Computed values

HfZrCN in R3m, Pb substitutional on Zr, 12.5% Pb-doped / DFT-PBEsol / lattice constant a 3.262 Å / lattice constant c 16.02 Å / mean distance from the doped site to its 6 nearest neighbours 2.457 Å / change in volume per atom 2.205 %